- the aqueous cleavage of the Ge-O bond of Ge(OH)F2-OSiH3 (a cluster model of SiGe's oxide) by HF, 3 further explicit waters, etchant at 1 mol/L, an alternative to the lowest path found, associative path: r2SCAN-D4/SMD//B3LYP-D4 (remark: this method missed its lab check) Gibbs free energy of activation ΔG‡ at 25 °C for the greatest climb from the reactants or any previously reached minimum 45.3 kJ mol⁻¹
- H3PO4-induced splitting of Si(OSiH3)F2-OSiH3 (SiO2 model cluster) at its Si–O bond with H3O⁺ as co-reactant under aqueous conditions, extra explicit H2O: 3, etchant: 1 mol/L, preassociated, mechanism: associative: ωB97M-V/C-PCM//B3LYP-D4 (remark: this method missed its lab check) Gibbs free energy of activation ΔG‡ at 25 °C for the greatest climb from the reactants or any previously reached minimum 93.0 kJ mol⁻¹, log10 of the Eyring rate constant per bond (s⁻¹) at 25 °C and 1 M preassociated etchant -3.5
- the aqueous cleavage of the Zn-Se bond of Zn(OH)(H2O)2-SeH (a cluster model of ZnSe) by H3PO4, 3 further explicit waters, etchant at 1 mol/L, a path on which the metal first binds the new group: ωB97M-V/C-PCM//B3LYP-D4 (remark: this method missed its lab check; the metal has fewer neighbors than in many solids, so may react far more easily than its film; the metal may hold too few waters; ωB97M-V's barriers on metals are below measured ones) Gibbs free energy of activation ΔG‡ at 25 °C for the greatest climb from the reactants or any previously reached minimum 46.7 kJ mol⁻¹, log10 of the pseudo-first-order Eyring rate constant per bond in s⁻¹ at 25 °C and 1 mol/L etchant 4.6
- aqueous cleavage of the Si-Si bond of SiH(OSiH3)(SiH3)-SiH3 (a cluster model of silicon's native oxide) by F⁻ with NH4⁺, 1 mol dm⁻³ preassociated etchant, 3 further water molecules treated explicitly, direct adduct-free route, not the lowest-lying one located: r2SCAN-D4/SMD//B3LYP-D4 (remark: this method missed its lab check) Gibbs free energy of activation ΔG‡ at 25 °C for the greatest climb from the reactants or any previously reached minimum 76.2 kJ mol⁻¹
- splitting of the silicon–nitrogen bond of SiF2-NH in the SiF2NH(SiH2NH)3 ring, a molecular model of silicon nitride, on reaction with H3PO4 in water, explicit solvation by 3 further H2O, 1 mol dm⁻³ etchant, by an associative mechanism: ωB97M-V/C-PCM//B3LYP-D4 (remark: this method missed its lab check; ωB97M-V's Si-N barriers are far below those from measured etch rates) Gibbs free energy of activation ΔG‡ at 25 °C for the greatest climb from the reactants or any previously reached minimum 51.7 kJ mol⁻¹, log10 of the pseudo-first-order Eyring rate constant per bond in s⁻¹ at 25 °C and 1 mol/L etchant 3.7
- attack of the HO2⁻ anion on the Si-N bond of the silicon nitride model cluster Si(NHSiH3)2(NH2)-NH2 in aqueous solution, cleaving it with the O-O bond of the anion preserved, explicit solvation by 3 further H2O, 1 mol dm⁻³ etchant, by an associative mechanism: r2SCAN-D4/SMD//B3LYP-D4 (remark: this method missed its lab check; ωB97M-V's Si-N barriers are far below those from measured etch rates) Gibbs free energy of activation ΔG‡ at 25 °C for the greatest climb from the reactants or any previously reached minimum 33.7 kJ mol⁻¹, log10 of the pseudo-first-order Eyring rate constant per bond in s⁻¹ at 25 °C and 1 mol/L etchant 6.9
- aqueous-phase H2O2 oxidation of the Si-Si bond in a SiF3-Si(SiH3)(GeH3)2 cluster representing SiGe, microsolvated by 3 additional H2O, c(etchant) = 1 mol/L, oxidation in multiple steps: PBE0-D3(BJ)/SMD//B3LYP-D4 (remark: this method missed its lab check) Gibbs free energy of activation ΔG‡ at 25 °C for the greatest climb from the reactants or any previously reached minimum 47.3 kJ mol⁻¹, log10 of the pseudo-first-order Eyring rate constant per bond in s⁻¹ at 25 °C and 1 mol/L etchant 4.5
- the aqueous cleavage of the Si-O bond of Si(CH3)(OH)2-OSi(OH)3 (a cluster model of a low-k organosilicate) by H2PO4⁻, 3 further explicit waters, etchant at 1 mol/L, associative path: ωB97M-V/SMD//B3LYP-D4 (remark: this method missed its lab check) Gibbs free energy of activation ΔG‡ at 25 °C for the greatest climb from the reactants or any previously reached minimum 81.9 kJ mol⁻¹, log10 of the pseudo-first-order Eyring rate constant per bond in s⁻¹ at 25 °C and 1 mol/L etchant -1.6, common logarithm of the per-bond second-order rate constant k2 in L mol⁻¹ s⁻¹ (Eyring theory, 25 °C, infinite dilution) 0.5